HfYONS [P3m1, No. 156] was studied in r2SCAN, where its bulk modulus equals 152 GPa.